Q: What does DFT-PBE give for Ni2Au2In3Sn3 (space group P3m1) (remark: doubtful: it includes the strain energy of another functional's geometry)?
A: The heat of formation is -0.16 eV per atom.